{"compound": "Y3Ir2Pd", "space_group": "C2/m", "system": "Pt substituting for Pd, 1 in 4", "method": "PBEsol", "energy of substitution [eV]": -0.52}
{"compound": "ZrTiPd2Cu2In2", "space_group": "P-4m2", "system": "Sc substituting for Zr, 1 in 4", "method": "MACE-MPA-0 (machine-learned potential)", "energy of substitution [eV]": -0.40}
{"compound": "rhombohedral Zr3O", "space_group": "R-3c", "system": "Pd on the Zr site (PdZr), 1 in 24", "method": "r2SCAN", "energy of substitution [eV]": 0.98}
{"compound": "tetragonal Ru2Al3", "space_group": "I4/mmm", "system": "Li on the Ru site (LiRu), 1 in 18", "method": "PBEsol", "energy of substitution [eV]": 1.20}
{"compound": "orthorhombic NbIr", "space_group": "Pmma", "system": "Zn on the Ir site (ZnIr) (site 1 of 2), 1 in 12", "method": "PET-MAD-S 1.6 (machine-learned potential)", "energy of substitution [eV]": 1.10}
{"compound": "monoclinic In6AlP7", "space_group": "C2", "system": "Si on the In site (SiIn) (site 3 of 3), 1 in 12", "method": "PBEsol", "remark": "doubtful: it relaxed to a cell whose proportions differ from the given one's by over 8%", "energy of substitution [eV]": 1.06}
{"compound": "ordered InSe0.75S0.25", "system": "Cl on the Se site (ClSe) (site 3 of 3) in a sheet, 1 in 12", "method": "PBEsol", "remark": "doubtful", "energy of substitution [eV]": 0.37}
{"compound": "tetragonal Ba2RuZnN", "space_group": "P4/mmm", "system": "C on the N site (CN), 1 in 6", "method": "PBEsol", "energy of substitution [eV]": 2.30}